gas-phase oxidative addition Rh(EtCp)(CO) + GeH4 → RhH(EtCp)(GeH3)(CO) / PW6B95-D3(BJ)//ωB97X-D3(BJ) (remark: the same calculation in ωB97M-V missed its lab check on transition metals' reaction enthalpies) / ΔH<sub>r</sub>(T = 298 K) -196.6 kJ mol⁻¹
gas-phase ligand exchange Cu(dmap)2 + Zn(C2H5)2 → Cu(C2H5)(dmap) + Zn(C2H5)(dmap), dmap: 1-dimethylamino-2-propoxide / PW6B95-D3(BJ)//ωB97X-D3(BJ) (remark: not checked against measurements) / ΔH<sub>r</sub>(T = 298 K) 43.9 kJ mol⁻¹
protonolysis reaction RuCl4(g) + HCOOH(g) → Ru(HCOO)Cl3(g) + HCl(g) / PW6B95-D3(BJ)//ωB97X-D3(BJ) (ωB97X-V for some structures) (remark: the same calculation in ωB97M-V missed its lab check on transition metals' reaction enthalpies; a ground state's spin is unsure) / ΔH<sub>r</sub>(T = 298 K) 22.7 kJ mol⁻¹
gas-phase formation of Ga(C<sub>2</sub>H<sub>5</sub>)<sub>2</sub>(CH<sub>3</sub>) and Zn(C<sub>2</sub>H<sub>5</sub>)(CH<sub>3</sub>) from Ga(C<sub>2</sub>H<sub>5</sub>)(CH<sub>3</sub>)<sub>2</sub> and Zn(C<sub>2</sub>H<sub>5</sub>)<sub>2</sub> via ligand exchange / PBE0-D3(BJ)//ωB97X-D3(BJ) (remark: not checked against measurements) / ΔH<sub>r</sub>(T = 298 K) -5.5 kJ mol⁻¹
homogeneous gas-phase protolytic reaction between SiHCl<sub>3</sub> and CH<sub>3</sub>C(O)OH producing SiCl<sub>3</sub>OC(CH<sub>3</sub>)(O) and H<sub>2</sub> / PW6B95-D3(BJ)//ωB97X-D3(BJ) / ΔH<sub>r</sub>(T = 298 K) -76.1 kJ mol⁻¹
gas-phase ligand exchange Ti(N(CH3)2)2Cl2 + AlCl3 → Ti(N(CH3)2)Cl3 + Al(N(CH3)2)Cl2 / CCSD(T)//ωB97X-D3(BJ) (remark: not checked against measurements) / ΔH<sub>r</sub>(T = 298 K) 8.5 kJ mol⁻¹
the gas-phase ligand exchange IrCl3 + SiH(CH3)3 → IrHCl2 + SiCl(CH3)3 / CCSD(T)//ωB97X-D3(BJ) (remark: not checked against measurements; a large T1 diagnostic; strong spin-orbit coupling is left out) / ΔH<sub>r</sub>(T = 298 K) -135.6 kJ mol⁻¹
the gas-phase ligand exchange Mo((CH3)3CN)2Cl2 + SiH3N(CH3)2 → Mo((CH3)3CN)2(N(CH3)2)Cl + SiH3Cl / ωB97M-V//ωB97X-D3(BJ) (remark: not checked against measurements) / ΔH<sub>r</sub>(T = 298 K) 4.5 kJ mol⁻¹ / Gibbs free energy change for the reaction at 100 °C and 1 bar 9.9 kJ mol⁻¹ / Gibbs free energy change for the reaction at 200 °C and 1 bar 11.8 kJ mol⁻¹ / Gibbs free energy change for the reaction at 300 °C and 1 bar 13.7 kJ mol⁻¹ / Gibbs free energy change for the reaction at 400 °C and 1 bar 15.6 kJ mol⁻¹
the gas-phase addition MoO2Cl2 + SiH3N(CH3)2 → MoO(N(CH3)2)(SiH3O)Cl2 / ωB97M-V//ωB97X-D3(BJ) (remark: not checked against measurements) / ΔH<sub>r</sub>(T = 298 K) -75.3 kJ mol⁻¹ / Gibbs free energy change for the reaction at 100 °C and 1 bar -12.8 kJ mol⁻¹ / Gibbs free energy change for the reaction at 200 °C and 1 bar 5.2 kJ mol⁻¹ / Gibbs free energy change for the reaction at 300 °C and 1 bar 23.2 kJ mol⁻¹ / Gibbs free energy change for the reaction at 400 °C and 1 bar 41.2 kJ mol⁻¹
gas-phase formation of RuH<sub>3</sub>(O)F and AlH<sub>2</sub>F from RuH<sub>2</sub>(O)F<sub>2</sub> and AlH<sub>3</sub> via ligand exchange / ωB97M-V//ωB97X-D3(BJ) (remark: not checked against measurements; a species has a lower, rearranged form) / ΔH<sub>r</sub>(T = 298 K) -221.2 kJ mol⁻¹ / Gibbs free energy change for the reaction at 100 °C and 1 bar -226.3 kJ mol⁻¹ / Gibbs free energy change for the reaction at 200 °C and 1 bar -227.5 kJ mol⁻¹ / Gibbs free energy change for the reaction at 300 °C and 1 bar -228.7 kJ mol⁻¹ / Gibbs free energy change for the reaction at 400 °C and 1 bar -229.8 kJ mol⁻¹
gas-phase reaction RuI3 → RuI2 + I / CCSD(T)//PBE0-D3(BJ) (remark: not checked against measurements; the program warned about an electronic state; spin-orbit coupling is treated only roughly) / ΔH<sub>r</sub>(T = 298 K) 163.7 kJ mol⁻¹
homogeneous gas-phase protolytic reaction between SiHF<sub>2</sub>CH<sub>3</sub> and HF producing SiHF<sub>3</sub> and CH<sub>4</sub> / CCSD(T)//ωB97X-D3(BJ) / ΔH<sub>r</sub>(T = 298 K) -148.2 kJ mol⁻¹
gas-phase formation of SiH<sub>3</sub>Br and BH<sub>2</sub>Br from SiH<sub>2</sub>Br<sub>2</sub> and BH<sub>3</sub> via ligand exchange / CCSD(T)//ωB97X-D3(BJ) (remark: not checked against measurements) / ΔH<sub>r</sub>(T = 298 K) -3.6 kJ mol⁻¹
addition MoO<sub>2</sub>(acac)2(g) + N<sub>2</sub>H<sub>4</sub>(g) → MoO(NH<sub>2</sub>NH)(acac)2(OH)(g), acac: acetylacetonate / PW6B95-D3(BJ)//ωB97X-D3(BJ) (remark: not checked against measurements) / ΔH<sub>r</sub>(T = 298 K) -9.3 kJ mol⁻¹
the gas-phase protolysis Rh(C2H4)2Cp + HBr → Rh(C2H4)2Br + CpH / ωB97M-V//ωB97X-D3(BJ) (remark: this method missed its lab check on transition metals' reaction enthalpies) / ΔH<sub>r</sub>(T = 298 K) 75.3 kJ mol⁻¹ / Gibbs free energy change for the reaction at 100 °C and 1 bar 63.0 kJ mol⁻¹ / Gibbs free energy change for the reaction at 200 °C and 1 bar 59.7 kJ mol⁻¹ / Gibbs free energy change for the reaction at 300 °C and 1 bar 56.7 kJ mol⁻¹ / Gibbs free energy change for the reaction at 400 °C and 1 bar 53.8 kJ mol⁻¹
gas-phase insertion TaH3Cp2 + SiF2 → TaH2(SiHF2)Cp2 / PBE0-D3(BJ)//ωB97X-D3(BJ) (remark: the same calculation in ωB97M-V missed its lab check on transition metals' reaction enthalpies) / ΔH<sub>r</sub>(T = 298 K) -216.7 kJ mol⁻¹